First-principles data

| formula | space group | theory | remark | top zone-centre optical mode [cm-1] |
|---|---|---|---|---|
| Al₂IrHf | Cmcm | PBEsol | without LO-TO splitting | 389 |
| Ni₂PtCo | I4/mmm | PET-OMat-S (machine-learned potential) | without LO-TO splitting | 236 |